{"compound": "C12H12Cl4AgN2", "space_group": "P-1", "method": "N12", "remark": "doubtful: a missing or small moment may come from starting with too little spin, or none", "density of states within about 0.4 eV of the Fermi energy [states/eV per atom]": 0.083}
{"compound": "HgScAu", "space_group": "Cmcm", "method": "LDA", "density of states within about 0.4 eV of the Fermi energy [states/eV per atom]": 0.556}
{"compound": "W2S", "space_group": "C2/m", "system": "on the lattice of W2Se", "method": "r2SCAN", "density of states within about 0.4 eV of the Fermi energy [states/eV per atom]": 0.542}
{"compound": "W2Pt2AlCu", "space_group": "P21/m", "system": "-3% biaxial strain in the (001) plane, other dimensions held", "method": "BLYP", "density of states within about 0.4 eV of the Fermi energy [states/eV per atom]": 0.484}
{"compound": "Ba3SrNi2P2O12", "space_group": "P-4m2", "method": "v2-sregTM", "density of states within about 0.4 eV of the Fermi energy [states/eV per atom]": 0.489, "spin polarization near E_F [%]": -51.24, "largest local magnetic moment (spin contribution) [μ_B]": 1.713}
{"compound": "Ti2WMoCo8", "space_group": "P3m1", "system": "+3.6% shear strain between [0001] and [1-100]", "method": "r2SCAN", "remark": "doubtful", "density of states within about 0.4 eV of the Fermi energy [states/eV per atom]": 1.084, "spin polarization near E_F [%]": -34.93, "largest local magnetic moment (spin contribution) [μ_B]": 1.774, "strain energy per atom [meV per atom]": 3.285, "τ [GPa]": 2.335}
{"compound": "Nb2Sn3S2Se8", "space_group": "P3m1", "method": "TASK", "density of states within about 0.4 eV of the Fermi energy [states/eV per atom]": 0.281}
{"compound": "MoSi3C4", "space_group": "Pmm2", "system": "ordered Pmm2 structure", "method": "PBEsol", "density of states within about 0.4 eV of the Fermi energy [states/eV per atom]": 0.322}
{"compound": "W3TaSe8", "space_group": "P-6m2", "method": "LDA", "density of states within about 0.4 eV of the Fermi energy [states/eV per atom]": 0.206}
{"compound": "Pt4NiAg", "space_group": "P4/mmm", "system": "spins alternating (100) planes", "method": "PBEsol", "density of states within about 0.4 eV of the Fermi energy [states/eV per atom]": 1.250, "largest local magnetic moment (spin contribution) [μ_B]": 0.272, "total energy minus that of the run with ferromagnetic starting moments [meV per Ni atom]": 19.56}
{"compound": "Ni5Al6", "space_group": "Immm", "method": "HSE06", "density of states within about 0.4 eV of the Fermi energy [states/eV per atom]": 0.303}
{"compound": "SrNiIn", "space_group": "Pnma", "system": "on the lattice of SrPtIn", "method": "r2SCAN", "density of states within about 0.4 eV of the Fermi energy [states/eV per atom]": 0.676}
{"compound": "CePd2Al3In5", "space_group": "Cm", "method": "r2SCAN", "density of states within about 0.4 eV of the Fermi energy [states/eV per atom]": 0.382, "spin polarization near E_F [%]": 33.01, "largest local magnetic moment (spin contribution) [μ_B]": 1.005}
{"compound": "Pt3ZnPbSb", "space_group": "P21/m", "method": "r2SCAN", "density of states within about 0.4 eV of the Fermi energy [states/eV per atom]": 0.351, "relative energy vs. Amm2 ordering [meV per atom]": -10.82}
{"compound": "Cu4Ag2Al9", "space_group": "C2", "method": "r2SCAN", "density of states within about 0.4 eV of the Fermi energy [states/eV per atom]": 0.294}
{"compound": "Au8Zn2Al", "space_group": "C2/m", "method": "PBEsol+D3(BJ)", "density of states within about 0.4 eV of the Fermi energy [states/eV per atom]": 0.264}
{"compound": "Ni2Cu7Sn3", "space_group": "P3m1", "system": "at 10 GPa", "method": "OFR2", "density of states within about 0.4 eV of the Fermi energy [states/eV per atom]": 0.304}
{"compound": "Hf5S2Se6Te2", "space_group": "P3m1", "system": "+2.4% (0001) biaxial strain", "method": "v2-sregTM", "density of states within about 0.4 eV of the Fermi energy [states/eV per atom]": 0.186}
{"compound": "ZrAuIn", "space_group": "P42/mmc", "method": "SCAN", "density of states within about 0.4 eV of the Fermi energy [states/eV per atom]": 0.559}
{"compound": "Ba2Ir2Al7Tl", "space_group": "P2/m", "method": "r2SCAN", "remark": "doubtful", "density of states within about 0.4 eV of the Fermi energy [states/eV per atom]": 0.312}
{"compound": "CoPd2NiSi4", "space_group": "Pm", "system": "-2% (001) biaxial strain", "method": "r2SCAN", "density of states within about 0.4 eV of the Fermi energy [states/eV per atom]": 0.264, "strain energy per atom [meV per atom]": 11.72, "avg. in-plane stress (+ = tension) [GPa]": -7.177}
{"compound": "Hf6Co4Cu5Au", "space_group": "Amm2", "system": "at a pressure of 4 GPa", "method": "HSE06", "density of states within about 0.4 eV of the Fermi energy [states/eV per atom]": 0.399}
{"compound": "Co2Cu5Ni5", "space_group": "C2/m", "method": "HSE06", "density of states within about 0.4 eV of the Fermi energy [states/eV per atom]": 0.266, "spin polarization near E_F [%]": -17.30, "largest local magnetic moment (spin contribution) [μ_B]": 2.224}
{"compound": "MgNiGaO4", "space_group": "Imma", "system": "+0.5% biaxial strain in the (100) plane", "method": "BEEF-vdW", "density of states within about 0.4 eV of the Fermi energy [states/eV per atom]": 0.195, "spin polarization near E_F [%]": 80.77, "largest local magnetic moment (spin contribution) [μ_B]": 0.771}
{"compound": "Hf3ZrC2S2", "space_group": "P-3m1", "method": "PBEsol", "density of states within about 0.4 eV of the Fermi energy [states/eV per atom]": 0.199, "relative energy vs. P3m1 ordering [meV per atom]": -0.015}
{"compound": "P2Ir2O7", "space_group": "Fd-3m", "method": "WC", "density of states within about 0.4 eV of the Fermi energy [states/eV per atom]": 0.335}
{"compound": "Ta3NbW2C3", "space_group": "P3m1", "system": "P3m1 ordered phase, 25% dissimilar pairs", "method": "r2SCAN", "density of states within about 0.4 eV of the Fermi energy [states/eV per atom]": 0.332, "energy difference ΔE with respect to the P3m1 arrangement having 0% dissimilar-atom pairs [meV per atom]": -15.30}
{"compound": "Co2Cu3NiAl6", "space_group": "Pm", "system": "+1.5% uniaxial strain along [001]", "method": "r2SCAN", "density of states within about 0.4 eV of the Fermi energy [states/eV per atom]": 0.360, "strain energy per atom [meV per atom]": 1.788, "tension-positive uniaxial stress [GPa]": 3.365}
{"compound": "BaCaPb4", "space_group": "Pnma", "system": "+3% biaxial strain in the (010) plane", "method": "r2SCAN", "density of states within about 0.4 eV of the Fermi energy [states/eV per atom]": 0.485, "avg. in-plane stress (+ = tension) [GPa]": 1.505}
{"compound": "Cu6S3Se2Te", "space_group": "R3m", "method": "PBEsol", "density of states within about 0.4 eV of the Fermi energy [states/eV per atom]": 0.734}
{"compound": "Y6CAs2S3", "space_group": "C2/m", "system": "lattice parameters set to Y6CP2S3 values", "method": "PBEsol", "density of states within about 0.4 eV of the Fermi energy [states/eV per atom]": 0.247}
{"compound": "Co2Au10InSn3", "space_group": "Cm", "system": "FM state", "method": "TM", "density of states within about 0.4 eV of the Fermi energy [states/eV per atom]": 0.508, "spin polarization near E_F [%]": -36.10, "largest local magnetic moment (spin contribution) [μ_B]": 1.505}